Crystal  System  Theory  Remark  Result
hydrogen-passivated (2×1) reconstruction of the silicon (001) surface, outside the reaction site  reaction H2O(g) → OH* + H* (dissociative adsorption) at neighbouring atoms of two dimers in one row (bare Si and bare Si), periodic surface cell, 2.36 nm²  RPBE//r2SCAN+rVV10  not checked against measurements  pre-reaction adsorption energy, negative when bound -0.42 eV; overall reaction energy, from the separated reactants to the product -2.47 eV
silanol-terminated SiO2(101) in the α-cristobalite structure, αOH = 4.9 OH/nm² (single silanols only)  reaction O-AlEt2* + H2O → O-AlEt(OH)* + C2H6 (co-reactant's ligand exchange; following O-H* + AlEt3 → O-AlEt2* + C2H6; the grafted Al is bonded to one O and one OH of the surface), periodic surface cell, 1.63 nm²  HSE06-D3(BJ)//r2SCAN+rVV10  not checked against measurements  pre-reaction adsorption energy, negative when bound -1.01 eV; energy change on going from the separated reactants to the separated products -1.05 eV; reaction energy ΔE, separated reactants → separated products, at the most favorable site found -1.86 eV; energy change from separated reactants to products still adsorbed on the surface -1.36 eV; energy needed to release the adsorbed product into the gas phase 0.31 eV
F-terminated Si0.5Ge0.5(100)-(2×1) with one F per dimer atom  etch step (*Si)2SiF2 + HF(g) → (*Si)SiF3 + *SiH (HF breaking the Si-Si back bond; once the site has reacted with 1 F2), reacting Si initially bonded to two F (1.59, 1.59 Å) and two Si (2.33, 2.34 Å), breaking the 2.34 Å bond, cell area 1.22 nm²  rev-vdW-DF2//r2SCAN+rVV10  not checked against measurements; one random arrangement of the alloy  initial-state adsorption energy Ead (negative for binding) -0.45 eV; energy of the product state with respect to the non-interacting reactants -1.10 eV
clean (0001)-oriented β-Si3N4 slab  etch step CF4(g) → CF2 (on 1 N) + 2 F (each on 1 Si) (CF4 breaking its C-F bond), 1.50 nm^2 surface supercell  r2SCAN+rVV10  not checked against measurements; the surface is metastable, as it has a lower form  binding energy of the reactant on the surface before reaction (negative if bound) -0.42 eV; reaction energy ΔEr from the isolated reactants to the product -5.00 eV